First-principles data

At the HSE06-D3(BJ)//r²SCAN+rVV10 level, the reaction MoF5* + H2 → MoHF4* + HF on amorphous MoO3 slab with 4.1 OH per nm², standing in for the native oxide on Mo, on which O-H* + MoF6 → O-MoF5* + HF has taken place (1.46 nm² cell) (remark: not checked against measurements; from a constrained structure, not a true saddle; one patch of a glass that a learned potential made; the precursor's own reaction is doubtful) shows a transition-state energy relative to the adsorbed state of 1.56 eV and a transition-state energy referenced to the reactants at infinite separation of 1.48 eV.
According to optB88-vdW//r²SCAN+rVV10, the reaction Si-H* + Mo(NtBu)2(NMe2)2 → Si-(Mo(NtBu)2(NMe2)2·H)* (Mo(NtBu)2(NMe2)2 = bis(tert-butylimido)bis(dimethylamido)molybdenum) on 2×1-reconstructed Si(100) with both atoms of each dimer terminated by one H apiece (2.36 nm² cell) (remark: r2SCAN+rVV10 missed its lab check on barriers) has a transition-state energy relative to the adsorbed state of 1.11 eV and a transition-state energy referenced to the reactants at infinite separation of 0.23 eV.
At the r²SCAN+rVV10 level, the reaction MoCl5 → MoCl5* (between the inhibitors) at a full inhibitor layer of butanethiol (bound by BuSH → C4H9S* + ½ H2; 5.9 per nm²), less one molecule per cell, on clean copper (100) surface (1.01 nm² cell) (remark: not checked against measurements; the adsorbed precursor is ionized, so this holds only at about one per cell; the inhibitors move aside, over an unknown barrier; the reference layer relaxed to a lower form; the top may be a constrained point on the way into the layer) shows a transition-state energy relative to the adsorbed state of 0.47 eV.
At the r²SCAN+rVV10 level, the reaction Ru(acac)3 → C15H20O6Ru* + H* (by C-H scission; Ru(acac)3 = tris(acetylacetonato)ruthenium) on disordered RuO2 layer on Ru(0001), with 3.8 OH per nm² (a model of ruthenium's native oxide) (1.57 nm² cell) (remark: this method missed its lab check on barriers; one patch of a glass that a learned potential made) shows a transition-state energy relative to the adsorbed state of 1.33 eV and a transition-state energy referenced to the reactants at infinite separation of -0.53 eV.
At the RPBE//r²SCAN+rVV10 level, the reaction MoO2Br* + H2 → MoHOBr(OH)* on O-terminated TiN(111) (a complete O layer on the sites of the next N layer, H on a third of the O) carrying the product of O-H* + MoO2Br2 → O-MoO2Br* + HBr (0.93 nm² cell) (remark: not checked against measurements; a higher saddle may lie on the way; other bonds change too; the reference surface relaxed to a lower form) shows a transition-state energy relative to the adsorbed state of 1.29 eV and a transition-state energy referenced to the reactants at infinite separation of 1.32 eV.
At the HSE06-D3(BJ)//r²SCAN+rVV10 level, the reaction O-H* + RuCp2 → O-Ru(C5H5)* + CpH (RuCp2 = bis(cyclopentadienyl)ruthenium) on dried amorphous SiO2, with strained, exposed Si and 1.4 free OH per nm² (1.45 nm² cell) (remark: r2SCAN+rVV10 missed its lab check on barriers; one patch of a glass that a learned potential made; the slab has a lower form) shows a transition-state energy relative to the adsorbed state of 2.17 eV and a transition-state energy referenced to the reactants at infinite separation of 1.28 eV.
At the HSE06-D3(BJ)//r²SCAN+rVV10 level, the reaction Mo(PhEt)2 → Mo(PhEt)* + PhEt (Mo(PhEt)2 = bis(ethylbenzene)molybdenum) on wz-CoO(0001) with 5.7 bridging OH nm⁻², as a model of the native oxide on cobalt (1.40 nm² cell) (remark: r2SCAN+rVV10 missed its lab check on barriers; a lower path may exist) shows a transition-state energy relative to the adsorbed state of 1.21 eV and a transition-state energy referenced to the reactants at infinite separation of 0.12 eV.
At the optB88-vdW//r²SCAN+rVV10 level, the reaction CHO2* + H2 → HCOOH + H* at a full inhibitor layer of HCOOH (bound by HCOOH → CHO2* + ½ H2; 7.2 per nm²) on clean molybdenum (110) surface (1.54 nm² cell) (remark: r2SCAN+rVV10 missed its lab check on layers' densities and losses; a lower path may exist; the saddle may be that of another motion) shows a transition-state energy relative to the adsorbed state of 1.58 eV and a transition-state energy referenced to the reactants at infinite separation of 1.45 eV.